DFT results

r2SCAN+rVV10 gives the (001) surface of Sc2NiGe6 (space group C2/m) (non-spin-polarized) a work function of 4.87 eV.

r²SCAN predicts that the (10-2) surface of AuAl (space group P21/c) has a work function of 4.57 eV.

r²SCAN predicts that the (130) surface of Mg2VB5 (space group Cmcm) has a work function of 4.62 eV.

r²SCAN gives the (101) surface of VCoP (space group Pnma) a work function of 4.15 eV.

PBEsol gives the (100) surface of PdGaSn (space group F-43m) a work function of 4.47 eV.

r²SCAN gives the (10-10) surface of La5CSb3 (space group P63/mcm) a work function of 3.77 eV.

r²SCAN predicts that the (101) surface of TaV2O6 (space group P42/mnm) has a work function of 5.15 eV.

r²SCAN gives the (110) surface of IrOs2O6 (space group P42/mnm) a work function of 5.32 eV.

In experiments on Nb3B4 (Immm), the work function is 3.89 eV (298 K). r²SCAN gives the (114) surface of Nb3B4 (space group Immm) a work function of 3.80 eV.

r²SCAN gives the (211) surface of TaAu12 (space group Im-3) a work function of 4.55 eV.

r²SCAN predicts that the (010) surface of Sc3Ni (space group Pnma) (non-spin-polarized) has a work function of 3.07 eV.

r²SCAN predicts that the (01-11) surface of Ni3Zn2Ge4 (space group P-3m1) (non-spin-polarized) has a work function of 4.67 eV.

r²SCAN predicts that the (01-12) surface of Sc4Co7Ge (space group P-3m1) has a work function of 3.31 eV.

r²SCAN gives the (110) surface of Lu4Pd3 (space group I4/mmm) a work function of 3.35 eV.

r²SCAN predicts that the (0001) surface of V3Ge2C2 (space group R-3m) has a work function of 5.50 eV.

r²SCAN predicts that the (110) surface of triiron aluminide (space group P4/mmm) has a work function of 4.76 eV.

PBEsol predicts that the (170) surface of TiVB3 (space group Cmcm) has a work function of 4.67 eV.

r²SCAN predicts that the (110) surface of MoBe2 (space group I4/mmm) has a work function of 4.27 eV.

r²SCAN predicts that the (0001) surface of tantalum monosulfide (space group P-6m2) has a work function of 5.16 eV.

r²SCAN gives the (01-18) surface of MnFe6Co (space group R-3m) a work function of 4.71 eV.

r2SCAN+rVV10 predicts that the (110) surface of CsZr4N5 (space group Cmmm) has a work function of 1.56 eV.

r²SCAN predicts that the (130) surface of beta-tungsten monoboride (space group Cmcm) has a work function of 4.81 eV.

r²SCAN predicts that the (100) surface of CaRh2ZnP (space group P4/nmm) has a work function of 3.83 eV.

r²SCAN gives the (221) surface of Pt5Zn3 (space group Cmmm) a work function of 5.10 eV.

r²SCAN predicts that the (113) surface of ZrCuGe2 (space group P4/nmm) has a work function of 4.10 eV.

r²SCAN predicts that the (041) surface of Ba3Ca2Ge3 (space group Cmcm) has a work function of 2.40 eV.

r²SCAN predicts that the (111) surface of gamma′-Ni3Ga has a work function of 4.81 eV.

r2SCAN+rVV10 gives the (100) surface of Pa2GeSe (space group I41/amd) a work function of 3.41 eV.

r²SCAN predicts that the (101) surface of Sc17Ti4Ta4C21 (space group P-1) has a work function of 2.91 eV.

r²SCAN gives the (110) surface of LiAgAl6 (space group Fm-3m) a work function of 3.99 eV.

r²SCAN predicts that the (10-17) surface of Sc2ON (space group R-3m) has a work function of 2.62 eV.

r²SCAN predicts that the (013) surface of TaPt2 (space group Pnma) has a work function of 5.09 eV.